Computed values

Formula, Space group, Functional, Remark, "Energy of mixing ΔE_mix (reference states: Li₂ZnBr₄ and Li₂ZnCl₄, both in space group P4̄2m) [meV atom⁻¹]"
Li₂ZnBrCl₃, No. 8, HSE06 hybrid DFT, doubtful: it includes the strain energy of another functional's geometry, 1.4